Calculated properties

gas-phase reaction Mo(iBu)F5 → MoF5 + iBu by PBE0-D3(BJ) -> Mo-C distance to the leaving ligand in the reactant 2.117 Å, total Wiberg-Mayer bond order to the leaving ligand 0.86, relaxed force constant of the bond that breaks 204 N/m, Bader charge on the leaving ligand in the reactant 0.02 e, electronic dissociation energy to unrelaxed fragments 230 kJ/mol
gas-phase reaction Mo(CO)5(SMe2) → Mo(CO)4(SMe2) + CO by PBE0-D3(BJ) -> Mo-C distance to the leaving ligand in the reactant 2.047 Å, total Wiberg-Mayer bond order to the leaving ligand 0.81, relaxed force constant of the bond that breaks 202 N/m, Bader charge on the leaving ligand in the reactant -0.25 e, electronic dissociation energy to unrelaxed fragments 187 kJ/mol
gas-phase reaction Mo(EtCp)(CO)2(NO) → Mo(EtCp)(CO)(NO) + CO by PBE0-D3(BJ) -> Mo-C distance to the leaving ligand in the reactant 1.978 Å, total Wiberg-Mayer bond order to the leaving ligand 1.01, relaxed force constant of the bond that breaks 271 N/m, Bader charge on the leaving ligand in the reactant -0.29 e, electronic dissociation energy to unrelaxed fragments 250 kJ/mol
the gas-phase reaction MoCpMe(CO)3 → MoCp(CO)3 + Me by PBE0-D3(BJ) -> Mo-C distance to the leaving ligand in the reactant 2.298 Å, total Wiberg-Mayer bond order to the leaving ligand 0.63, relaxed force constant of the bond that breaks 142 N/m, Bader charge on the leaving ligand in the reactant -0.26 e, electronic dissociation energy to unrelaxed fragments 243 kJ/mol